First-principles data

## wurtzite GaN (P63mc), Be on Ga's site next to P on N's site, charge 0, spin 1/2, about Cs symmetry, nucleus: Be with 3 N at 1.73 to 1.74 Å and 1 P at 2.25 Å, part of the defect, 2.25 Å from the atom with the most spin
DD-PBE0 on HSE06 geometries results
isotropic ⁹Be hyperfine coupling a: 3.55 MHz
axial ⁹Be hyperfine coupling b (A∥ = a + 2b): -1.44 MHz
quadrupole coupling eQVzz/h of ⁹Be: 1.53 MHz
net spin on the atom (in its Voronoi cell): 0.065 electrons

## C (No. 227), complex formed by a substitutional beryllium impurity and a hydrogen interstitial defect, charge 0, spin 1/2, about Cs symmetry, nucleus: Be with 1 H at 1.25 Å and 4 C at 1.58 to 1.87 Å, part of the defect, 1.8 Å from the atom with the most spin
DD-PBE0 on HSE06 geometries results
remark: probably depends on the cell's size
isotropic ⁹Be hyperfine coupling a: -0.37 MHz
axial ⁹Be hyperfine coupling b (A∥ = a + 2b): -2.64 MHz
quadrupole coupling eQVzz/h of ⁹Be: -2.47 MHz
net spin on the atom (in its Voronoi cell): 0.072 electrons